Simulation summary

Task: estimate the DFT (PBEsol) result for wurtzite AlN co-doped with Mg (8.33% of cation sites) and Si (8.33% of cation sites) ((0001) film with ε<sub>xx</sub> = ε<sub>yy</sub> = -3% in the film plane, one Al<sub>40</sub>Mg<sub>4</sub>Si<sub>4</sub>N<sub>48</sub> SQS supercell, all dipoles reversed together via the layered hexagonal structure) (remark: the same calculation in r2SCAN+rVV10 missed its lab check; real films switch at far lower fields).
Answer: intrinsic coercive field from max. dE/dP along the path, forward switching 49.5 MV/cm and intrinsic switching field from the maximum slope of the energy path, backward 48.3 MV/cm

Q: What does DFT (LDA) give for Hf<sub>0.5</sub>Zr<sub>0.5</sub>O<sub>2</sub>:Sn (Pca2₁, Sn on 6.25% of cation sites) ((111) film with ε<sub>xx</sub> = ε<sub>yy</sub> = +2% in the film plane, one Hf<sub>15</sub>Zr<sub>15</sub>Sn<sub>2</sub>O<sub>64</sub> SQS supercell, all polar units switched together via the tetragonal phase) (remark: the same calculation in r2SCAN+rVV10 missed its lab check; real films switch at far lower fields)?
A: The intrinsic coercive field from max. dE/dP along the path, forward switching is 10.6 MV/cm and the intrinsic switching field from the maximum slope of the energy path, backward is 10.6 MV/cm.

Task: estimate the DFT (r2SCAN) result for Hf<sub>0.5</sub>Zr<sub>0.5</sub>O<sub>2</sub>:Cr (Pca2₁, 18.8% cation-site substitution, 4.69% of O sites vacant for charge balance) (stress-free, single Hf<sub>13</sub>Zr<sub>13</sub>Cr<sub>6</sub>O<sub>61</sub> special quasirandom structure, collective polarization reversal through the Pbcm intermediate with oxygen crossing the cation planes) (remark: the same calculation in r2SCAN+rVV10 missed its lab check; an electronic state is unsure; real films switch at far lower fields).
Answer: intrinsic coercive field from max. dE/dP along the path, forward switching 17.7 MV/cm and intrinsic switching field from the maximum slope of the energy path, backward 25.2 MV/cm

Task: estimate the r2SCAN+rVV10 result for Ba,Nb-codoped polar orthorhombic HfO<sub>2</sub> (Pca2₁) with 6.25% Ba and 12.5% Nb on the cation sites (zero stress, single Hf<sub>26</sub>Nb<sub>4</sub>Ba<sub>2</sub>O<sub>64</sub> SQS cell, homogeneous polarization switching with polar and spacer layers interchanged) (remark: this method missed its lab check; real films switch at far lower fields).
Answer: intrinsic coercive field from max. dE/dP along the path, forward switching 11.0 MV/cm and intrinsic switching field from the maximum slope of the energy path, backward 10.1 MV/cm

Task: estimate the DFT (r2SCAN) result for wurtzite ZnO co-doped with Li (4.17% of cation sites) and B (4.17% of cation sites) (stress-free, single Zn<sub>44</sub>Li<sub>2</sub>B<sub>2</sub>O<sub>48</sub> special quasirandom structure, collective polarization reversal through the hexagonal-BN-like intermediate) (remark: the same calculation in r2SCAN+rVV10 missed its lab check; real films switch at far lower fields).
Answer: intrinsic coercive field from max. dE/dP along the path, forward switching 22.0 MV/cm and intrinsic switching field from the maximum slope of the energy path, backward 21.0 MV/cm

Task: estimate the DFT (PBEsol) result for w-Al<sub>0.75</sub>Sc<sub>0.25</sub>N with 6.25% O on the anion sublattice and 2.08% compensating vacancies on the cation sublattice ((0001) film with ε<sub>xx</sub> = ε<sub>yy</sub> = +2% in the film plane, one Al<sub>35</sub>Sc<sub>12</sub>N<sub>45</sub>O<sub>3</sub> SQS supercell, all dipoles reversed together via the layered hexagonal structure) (remark: the same calculation in r2SCAN+rVV10 missed its lab check; real films switch at far lower fields).
Answer: intrinsic coercive field from max. dE/dP along the path, forward switching 15.6 MV/cm and intrinsic switching field from the maximum slope of the energy path, backward 14.3 MV/cm

Q: What does DFT (r2SCAN) give for wurtzite-type Al<sub>0.75</sub>Sc<sub>0.25</sub>N containing Zr at 6.25% of cation sites and charge-balancing cation vacancies at 2.08% of cation sites ((0001) film with ε<sub>xx</sub> = ε<sub>yy</sub> = 0% in the film plane, one Al<sub>32</sub>Sc<sub>12</sub>Zr<sub>3</sub>N<sub>48</sub> SQS supercell, all dipoles reversed together via the layered hexagonal structure) (remark: the same calculation in r2SCAN+rVV10 missed its lab check; real films switch at far lower fields)?
A: The intrinsic coercive field from max. dE/dP along the path, forward switching is 21.0 MV/cm and the intrinsic switching field from the maximum slope of the energy path, backward is 20.5 MV/cm.

Q: What does DFT (r2SCAN) give for Mg,W-codoped polar orthorhombic HfO<sub>2</sub> (Pca2₁) with 3.12% Mg and 3.12% W on the cation sites (zero stress, single Hf<sub>30</sub>MgWO<sub>64</sub> SQS cell, homogeneous polarization switching with polar and spacer layers interchanged) (remark: the same calculation in r2SCAN+rVV10 missed its lab check; real films switch at far lower fields)?
A: The intrinsic coercive field from max. dE/dP along the path, forward switching is 18.5 MV/cm and the intrinsic switching field from the maximum slope of the energy path, backward is 18.3 MV/cm.

Task: estimate the DFT (PBEsol) result for wurtzite BeO with Zn on 50% of the cation sites (stress-free, one quasi-random Be24Zn24O48 cell, uniform polarization reversal through the layered hexagonal structure) (remark: the same calculation in r2SCAN+rVV10 missed its lab check; real films switch at far lower fields).
Answer: intrinsic coercive field from max. dE/dP along the path, forward switching 31.8 MV/cm and intrinsic switching field from the maximum slope of the energy path, backward 32.2 MV/cm

Q: What does r2SCAN+rVV10 give for wurtzite-structure AlN with 8.33% of its cation sites occupied by Y ((0001) film with ε<sub>xx</sub> = ε<sub>yy</sub> = -2% in the film plane, one Al<sub>44</sub>Y<sub>4</sub>N<sub>48</sub> SQS supercell, all dipoles reversed together via the layered hexagonal structure) (remark: this method missed its lab check; real films switch at far lower fields)?
A: The intrinsic coercive field from max. dE/dP along the path, forward switching is 45.1 MV/cm and the intrinsic switching field from the maximum slope of the energy path, backward is 45.1 MV/cm.

Task: estimate the r2SCAN+rVV10 result for polar orthorhombic (Pca21) Hf0.5Zr0.5O2 with Ho on 12.5% of the cation sites and compensating vacancies on 3.12% of the O sites (stress-free, one quasi-random Hf14Zr14Ho4O62 cell, uniform polarization reversal with oxygen crossing the cation planes, through Pbcm) (remark: this method missed its lab check; real films switch at far lower fields).
Answer: intrinsic coercive field from max. dE/dP along the path, forward switching 21.2 MV/cm and intrinsic switching field from the maximum slope of the energy path, backward 29.4 MV/cm

Task: estimate the DFT (PBEsol) result for La,Ta-codoped polar orthorhombic ZrO<sub>2</sub> (Pca2₁) with 6.25% La and 6.25% Ta on the cation sites ((001) film, 0% biaxial strain, Zr<sub>28</sub>La<sub>2</sub>Ta<sub>2</sub>O<sub>64</sub> SQS cell, homogeneous polarization switching via Pbcm with O crossing the cation planes) (remark: the same calculation in r2SCAN+rVV10 missed its lab check; real films switch at far lower fields).
Answer: intrinsic coercive field from max. dE/dP along the path, forward switching 14.4 MV/cm and intrinsic switching field from the maximum slope of the energy path, backward 14.3 MV/cm

Q: What does DFT (PBEsol) give for wurtzite GaN co-doped with Mg (8.33% of cation sites) and Si (8.33% of cation sites) ((0001) film with ε<sub>xx</sub> = ε<sub>yy</sub> = 0% in the film plane, one Ga<sub>40</sub>Mg<sub>4</sub>Si<sub>4</sub>N<sub>48</sub> SQS supercell, all dipoles reversed together via the layered hexagonal structure) (remark: the same calculation in r2SCAN+rVV10 missed its lab check; real films switch at far lower fields)?
A: The intrinsic coercive field from max. dE/dP along the path, forward switching is 42.1 MV/cm and the intrinsic switching field from the maximum slope of the energy path, backward is 40.5 MV/cm.

Task: estimate the r2SCAN+rVV10 result for ZrO<sub>2</sub>:Be (Pca2₁, 3.12% cation-site substitution, 1.56% of O sites vacant for charge balance) ((111) film with ε<sub>xx</sub> = ε<sub>yy</sub> = -2% in the film plane, one Zr<sub>31</sub>BeO<sub>63</sub> SQS supercell, all polar units switched together via the tetragonal phase) (remark: this method missed its lab check; real films switch at far lower fields).
Answer: intrinsic coercive field from max. dE/dP along the path, forward switching 13.1 MV/cm and intrinsic switching field from the maximum slope of the energy path, backward 10.7 MV/cm

Task: estimate the DFT (LDA) result for polar orthorhombic (Pca21) ZrO2 with Sr on 3.12% of the cation sites and W on 3.12% of the cation sites (stress-free, one quasi-random Zr30SrWO64 cell, uniform polarization reversal with the polar and spacer layers swapping roles) (remark: the same calculation in r2SCAN+rVV10 missed its lab check; real films switch at far lower fields).
Answer: intrinsic coercive field from max. dE/dP along the path, forward switching 9.0 MV/cm and intrinsic switching field from the maximum slope of the energy path, backward 9.3 MV/cm

Task: estimate the DFT (PBEsol) result for HfO<sub>2</sub>:Y (Pca2₁, 6.25% cation-site substitution, 1.56% of O sites vacant for charge balance) ((111) film, +1% biaxial strain, Hf<sub>30</sub>Y<sub>2</sub>O<sub>63</sub> SQS cell, homogeneous polarization switching via Pbcm with O crossing the cation planes) (remark: the same calculation in r2SCAN+rVV10 missed its lab check; real films switch at far lower fields).
Answer: intrinsic coercive field from max. dE/dP along the path, forward switching 19.9 MV/cm and intrinsic switching field from the maximum slope of the energy path, backward 19.1 MV/cm

Task: estimate the r2SCAN+rVV10 result for La,W-codoped polar orthorhombic ZrO<sub>2</sub> (Pca2₁) with 6.25% La and 3.12% W on the cation sites (stress-free, single Zr<sub>29</sub>La<sub>2</sub>WO<sub>64</sub> special quasirandom structure, collective polarization reversal through the Pbcm intermediate with oxygen crossing the cation planes) (remark: this method missed its lab check; real films switch at far lower fields).
Answer: intrinsic coercive field from max. dE/dP along the path, forward switching 13.6 MV/cm and intrinsic switching field from the maximum slope of the energy path, backward 13.4 MV/cm

Task: estimate the r2SCAN+rVV10 result for Hf<sub>0.5</sub>Zr<sub>0.5</sub>O<sub>2</sub>:Ce (Pca2₁, Ce on 6.25% of cation sites) ((001) film, +3% biaxial strain, Hf<sub>15</sub>Zr<sub>15</sub>Ce<sub>2</sub>O<sub>64</sub> SQS cell, homogeneous polarization switching via Pbcm with O crossing the cation planes) (remark: this method missed its lab check; real films switch at far lower fields).
Answer: intrinsic coercive field from max. dE/dP along the path, forward switching 14.4 MV/cm and intrinsic switching field from the maximum slope of the energy path, backward 14.4 MV/cm

Task: estimate the DFT (PBEsol) result for polar orthorhombic (Pca21) HfO2 with Y on 12.5% of the cation sites and Mo on 6.25% of the cation sites (stress-free, one quasi-random Hf26Y4Mo2O64 cell, uniform polarization reversal with the polar and spacer layers swapping roles) (remark: the same calculation in r2SCAN+rVV10 missed its lab check; another path to the same state is lower; real films switch at far lower fields).
Answer: intrinsic coercive field from max. dE/dP along the path, forward switching 12.5 MV/cm and intrinsic switching field from the maximum slope of the energy path, backward 11.9 MV/cm

Q: What does r2SCAN+rVV10 give for wurtzite BeO with Zn on 8.33% of the cation sites (stress-free, one quasi-random Be44Zn4O48 cell, uniform polarization reversal through the layered hexagonal structure) (remark: this method missed its lab check; real films switch at far lower fields)?
A: The intrinsic coercive field from max. dE/dP along the path, forward switching is 48.1 MV/cm and the intrinsic switching field from the maximum slope of the energy path, backward is 48.1 MV/cm.

Q: What does DFT (LDA) give for polar orthorhombic (Pca21) ZrO2 with La on 3.12% of the cation sites and V on 3.12% of the cation sites (stress-free, one quasi-random Zr30LaVO64 cell, uniform polarization reversal through the tetragonal structure) (remark: the same calculation in r2SCAN+rVV10 missed its lab check; real films switch at far lower fields)?
A: The intrinsic coercive field from max. dE/dP along the path, forward switching is 9.2 MV/cm and the intrinsic switching field from the maximum slope of the energy path, backward is 10.6 MV/cm.

Q: What does r2SCAN+rVV10 give for polar orthorhombic (Pca21) Hf0.5Zr0.5O2 with Al on 3.12% of the cation sites and H on 1.56% of the anion sites (stress-free, one quasi-random Zr16Hf15AlO63H cell, uniform polarization reversal with the polar and spacer layers swapping roles) (remark: this method missed its lab check; another path to the same state is lower; real films switch at far lower fields)?
A: The intrinsic coercive field from max. dE/dP along the path, forward switching is 17.6 MV/cm and the intrinsic switching field from the maximum slope of the energy path, backward is 15.0 MV/cm.

Task: estimate the r2SCAN+rVV10 result for Hf<sub>0.5</sub>Zr<sub>0.5</sub>O<sub>2</sub>:Cr (Pca2₁, 12.5% cation-site substitution, 3.12% of O sites vacant for charge balance) (zero stress, single Hf<sub>14</sub>Zr<sub>14</sub>Cr<sub>4</sub>O<sub>62</sub> SQS cell, homogeneous polarization switching with polar and spacer layers interchanged) (remark: this method missed its lab check; real films switch at far lower fields).
Answer: intrinsic coercive field from max. dE/dP along the path, forward switching 8.4 MV/cm and intrinsic switching field from the maximum slope of the energy path, backward 5.3 MV/cm

Task: estimate the r2SCAN+rVV10 result for wurtzite AlN co-doped with Ca (8.33% of cation sites) and Hf (8.33% of cation sites) ((0001) film with ε<sub>xx</sub> = ε<sub>yy</sub> = -2% in the film plane, one Al<sub>40</sub>Ca<sub>4</sub>Hf<sub>4</sub>N<sub>48</sub> SQS supercell, all dipoles reversed together via the layered hexagonal structure) (remark: this method missed its lab check; real films switch at far lower fields).
Answer: intrinsic coercive field from max. dE/dP along the path, forward switching 41.1 MV/cm and intrinsic switching field from the maximum slope of the energy path, backward 39.3 MV/cm